Calculations on BeAlSiPN2 (Cc) with HSE06 hybrid DFT yield a direction-averaged hole mass mh (harmonic mean) of 0.819 mₑ. With optB86b-vdW, we obtain for CdSe₃TeZn₃ (Cm, #8) (remark: doubtful: the gap is so narrow that the bands may be inverted) a direction-averaged hole mass mh (harmonic mean) of 0.165 mₑ. Calculations on B4AsP3 (P-43m) with DFT-LDA yield a direction-averaged hole mass mh (harmonic mean) of 0.277 mₑ, a polycrystalline shear modulus in the Voigt-Reuss-Hill approximation of 158.9 GPa, a polycrystalline Young's modulus (Hill) of 363.4 GPa, a highest Γ-point phonon frequency of the simulation cell of 796.8 1/cm, a ΔE_mix vs. F-43m BP and F-43m BAs of 10.70 meV/atom and a Voigt-Reuss-Hill Poisson ratio ν_VRH of 0.143. Calculations on AsB₄PSb₂ (R3m, #160) with DFT (PBEsol) yield a direction-averaged hole mass mh (harmonic mean) of 0.243 mₑ, a polycrystalline shear modulus in the Voigt-Reuss-Hill approximation of 104.5 GPa, a polycrystalline Young's modulus (Hill) of 244.6 GPa, a C11 of 269.7 GPa and a C12 of 53.30 GPa.